Simulation summary

low-density amorphous InGaZnO4 (5.53 g/cm³), O atom (bonded to 2 In and 1 Ga at 1.80 to 2.16 Å), defect-free, melt-quenched sample 5 by r2SCAN with semicore states (remark: such values missed their lab check; a learned potential made the glass) → ¹⁷O quadrupole coupling C_Q (eQV_zz/h) 4.96 MHz